Calculated properties

## rhombohedral cobalt bismuth oxide Co3BiO8 (R-3m)
DFT (PBE) results
remark: doubtful
density of states N(E) averaged over approximately EF ± 0.4 eV: 0.618 states/eV per atom
spin polarisation in the vicinity of the Fermi level: -69.81 %

## bismuth telluride, nanosheet
SCAN results
electron affinity: 4.46 eV

## orthorhombic AlPSe4 (I222)
PBE+D3(BJ) results
D_calc: 3.876 g/cm^3
mean nearest-neighbour distance: 2.266 Å
a: 5.836 Å
b: 5.949 Å
unit-cell edge length c: 9.227 Å
average distance from the Se site to its 2 nearest neighbors: 2.322 Å

## orthorhombic Eu3Ag8Sn3 intermetallic (Pnnm)
PBE+U results
maximum local spin moment: 6.750 μ_B